Crystal & Case & Theory & Remark & ΔΦ_B,n (> 0 when the effective work function increases) [eV] \\
\hline
interstitial N in a stack of amorphous HfO2 between TiN(001) electrodes & 2.2 Å from the electrode's outer plane at interface 1, 8.6×10¹³ per cm² & r2SCAN & one site in one model; the defect moves or rebonds away from this site; includes a wider rearrangement of the stack; only its sign was checked against measurements & 0.66 \\
O on N's site in a stack of amorphous SiO2 between TiN(001) electrodes with 1.7 more O per nm² & 4.2 Å inside the electrode from interface 2, at a site bonded to 6 Ti, 8.6×10¹³ per cm² & r2SCAN & one site in one model; only its sign was checked against measurements & -0.02 \\